Simulation summary

formula	space group	functional	lattice parameter a [Å]	lattice constant b [Å]	lattice constant c [Å]	β (conventional cell) [degrees]
Ge5Si3	Cm	r2SCAN meta-GGA	14.65	3.928	6.798	117.6